Computed values

Task: estimate the HSE result for a complex of a substitutional C impurity at the N site and a substitutional Ge impurity at the Al site in AlN (aluminium nitride) (charge -1, spin 1/2, about Cs symmetry, nucleus: Al with 4 N at 1.85 to 1.91 Å, 3.16 Å from the atom with the most spin, mean of 2 alike) (remark: this charge is never the stable one).
Answer: ²⁷Al nuclear quadrupole coupling constant (NQCC) -2.85 MHz, nuclear quadrupole coupling asymmetry η 0.83, ∫(ρ↑ − ρ↓) dV over the atom's Voronoi cell 0.009 electrons, N_s↑ − N_s↓ in the atom's PAW sphere 0.001 electrons, N_p↑ − N_p↓ in the atom's PAW sphere 0.002 electrons and N_d↑ − N_d↓ in the atom's PAW sphere 0.002 electrons